First-principles data

[r2SCAN+rVV10] MoCl5 adsorbed on α-quartz SiO2(0001) with 9.7 geminal silanols per nm², coverage 0.70 per nm², intact: net QTAIM charge of the adsorbate = -0.04 e, VL shift upon adsorption = 0.16 eV, modulus of the adsorbate's Hirshfeld-projected spin magnetic moment = 0.98 μB
[r²SCAN] initially bare Si(100), with buckled dimers (p(2×2)), then modified (added F: 1.7 per nm²), recoil ejection of F from the surface, kick along the outward normal to the F atom, which has 1 F-Si bond to the surface and is outermost, 1.18 nm² cell at 0 K: interatomic distance in the F–Si bond to the surface before momentum transfer = 1.62 Å, pre-kick Bader charge of the kicked F = -0.85 e